{"compound": "monoclinic Ce3Al2I2 (cerium aluminum iodide)", "space_group": "C2/m", "method": "r²SCAN+rVV10", "bare plasma frequency ω_pl [eV]": 1.29, "√⟨v_F²⟩ [×10⁵ m/s]": 2.04, "interconnect figure of merit ρλ [×10⁻¹⁶ Ω m²]": 67.7, "lowest Drude plasma frequency [eV]": 0.71, "maximum plasma frequency [eV]": 1.91, "resistivity–mean free path product along the best axis [×10⁻¹⁶ Ω m²]": 32.8}